Mn2PtO3 (P-3m1), on the lattice of Mn2NiO3 by PBEsol → density of states N(E) averaged over approximately EF ± 0.2 eV 0.639 states/eV per atom, electron spin polarization in an energy window around EF 12.18 %, maximum site-projected spin moment 3.408 μ_B